Calculated properties

* monoclinic NbTi3O8 (space group Cm), fluorine on the oxygen site (FO) (site 3 of 8), site fraction 1/24: DFT (r2SCAN) energy of substitution 0.6 eV
* CaAg3In (space group I4mm): DFT (r2SCAN) ΔH_f -0.2 eV/atom
* rhombohedral Ca4RhAg3 (space group R-3m): DFT (PBEsol) calculated electronic band gap 0.0 eV
* trigonal GaTeSiAs (space group P3m1), sheet, number of layers: 2: HSE06+D3 (remark: doubtful) calculated electronic band gap 1.5 eV